Calculated properties

r2SCAN+rVV10 gives an Au (111)/MgGeN₂ (100) stack a shortest distance across of 2.16 Å and an interface dipole of 0.754 eV.

r2SCAN+rVV10 gives a hexagonal La (0001)/SrZn₂As₂ (0001) stack a shortest distance across of 2.89 Å and an interface dipole of -0.727 eV.

r2SCAN+rVV10 gives an Ir (100)/Ba₂ZrO₄ (001) stack a shortest distance across of 1.95 Å and an interface dipole of 3.67 eV.

r2SCAN+rVV10 gives P-6m2 TaN(11-20) on Cm ScAl3N4(010) [wurtzite (11-20)], fit 2 a shortest distance across of 1.94 Å and an interface dipole of 1.54 eV.

r2SCAN+rVV10 gives a ScS (100)/InVO₄ (001) stack a shortest distance across of 1.94 Å and an interface dipole of -1.46 eV.

r2SCAN+rVV10 gives a Bi (01-15)/Ba₂ZrS₄ (101) stack a shortest distance across of 2.62 Å and an interface dipole of 0.379 eV.

r2SCAN+rVV10 gives a TiSi₂ (010) [Fddd]/Nd₂O₂Te (102) stack a shortest distance across of 1.78 Å and an interface dipole of 1.98 eV.

r2SCAN+rVV10 predicts that an InTe (100)/SrAgP (10-14) stack, coincidence cell 2 has a shortest distance across of 2.58 Å and an interface dipole of 1.25 eV.

r2SCAN+rVV10 predicts that a PtCoO₂ (01-12)/YInO₃ (11-20) stack has a shortest distance across of 1.81 Å and an interface dipole of 0.0717 eV.

r2SCAN+rVV10 gives a Cu (111)/In₂Si₂O₇ (110) stack a shortest distance across of 2.08 Å and an interface dipole of -0.0461 eV.

r2SCAN+rVV10 gives P-3m1 Co2AlSi2(11-20) on P63/mmc MoS2(0001) a shortest distance across of 2.17 Å and an interface dipole of 0.185 eV.

r2SCAN+rVV10 predicts that a Pt (100)/SrN₂O₆ (100) stack has a shortest distance across of 2.12 Å and an interface dipole of 0.149 eV.

r2SCAN+rVV10 predicts that a CuAl₂ (110)/MgF₂ (101) stack, coincidence cell 2 has a shortest distance across of 1.90 Å and an interface dipole of 0.530 eV.

r2SCAN+rVV10 gives Fm-3m Ag(111) on R-3m Ba3Nb2O8(0001) a shortest distance across of 3.16 Å and an interface dipole of 1.48 eV.

r2SCAN+rVV10 predicts that Fd-3m SrPd2(111) on P-3m1 Ba5Nb4O15(0001) has a shortest distance across of 2.47 Å and an interface dipole of -0.0815 eV.

r2SCAN+rVV10 predicts that P6/mmm SrAg5(11-21) on P6/mmm NbAu2(10-10), fit 2 has a shortest distance across of 2.71 Å and a contact potential of -1.68 eV.

r2SCAN+rVV10 gives Fm-3m LaTe(100) on P42/mnm MgF2(100) a shortest distance across of 2.52 Å and an interface dipole of -0.335 eV.

r2SCAN+rVV10 predicts that a Zn (0001)/Pd₂Si (10-10) stack has a shortest distance across of 2.47 Å and a contact potential of -0.395 eV.

r2SCAN+rVV10 gives an Ir₂P (111)/ZnO (0001)B stack, coincidence cell 2 a shortest distance across of 2.19 Å and an interface dipole of -0.446 eV.

r2SCAN+rVV10 predicts that a NiSi₃P₄ (102)/BiAlO₃ (11-20) stack has a shortest distance across of 1.63 Å and an interface dipole of 0.980 eV.

r2SCAN+rVV10 predicts that a NiSb (10-11)/ZnSe (100) stack has a shortest distance across of 2.34 Å and an interface dipole of -0.309 eV.

r2SCAN+rVV10 predicts that a TiSi₂ (111) [Fddd]/Na₂Te (111) stack has a shortest distance across of 2.94 Å and an interface dipole of 1.49 eV.

r2SCAN+rVV10 predicts that a NbAs₂ (10-1)/hexagonal CdSe (10-10) stack has a shortest distance across of 2.60 Å and an interface dipole of 0.286 eV.

r2SCAN+rVV10 predicts that Im-3m K(110) on P63/mmc MoSe2(0001) has a shortest distance across of 3.15 Å and an interface dipole of -1.91 eV.

r2SCAN+rVV10 predicts that Fddd TiSi2(111) on P63mc AlN(10-10) has a shortest distance across of 1.80 Å and an interface dipole of 1.06 eV.

r2SCAN+rVV10 predicts that a RuO₂ (100)/ZnSe (110) stack has a shortest distance across of 1.82 Å and an interface dipole of 1.16 eV.

r2SCAN+rVV10 gives Fm-3m TiN(100) on Fm-3m NaBr(100) a shortest distance across of 3.14 Å and an interface dipole of 0.664 eV.

r2SCAN+rVV10 gives a Pt (100)/PbClF (001) stack a shortest distance across of 2.36 Å and an interface dipole of 0.338 eV.

r2SCAN+rVV10 gives Fm-3m CoSi2(111) on Fm-3m Li2O(111) a shortest distance across of 2.68 Å and an interface dipole of 1.48 eV.

r2SCAN+rVV10 gives an Au (100)/RbF (100) stack, coincidence cell 2 a shortest distance across of 3.07 Å and an interface dipole of 1.55 eV.

r2SCAN+rVV10 gives a Ni (100)/YN (100) stack a shortest distance across of 2.04 Å and an interface dipole of 2.11 eV.

r2SCAN+rVV10 gives a HfIr₃ (110)/Sr₃Sn₂O₇ (100) stack, coincidence cell 2 a shortest distance across of 2.19 Å and an interface dipole of 2.89 eV.